Calculated properties

monoclinic HfO2, defect pair of Hf-site La and H at an interstitial site (La_Hf–H_i), total spin moment of 2 μB in the +2 charge state and 1 μB in the +1 charge state; HISS (remark: the same atoms are lower as another defect; the host also self-traps holes; from an extrapolated curve; such barriers missed their lab check, and real ones can be far lower); classical hole-capture energy barrier from the crossing of the configuration-coordinate curves, initial charge +1 0.07 eV; Marcus-theory energy barrier to hole capture, initial charge +1 0.07 eV